{"compound": "Mo impurity at the Σ9 (114)[1-10] symmetric tilt grain boundary in body-centered cubic W", "system": "substitutional at the most compressed W site, one solute per 0.85 nm²", "method": "r2SCAN", "remark": "this method missed its lab check", "segregation energy relative to a substitutional site in bulk W (negative = favorable segregation) [eV]": -0.03}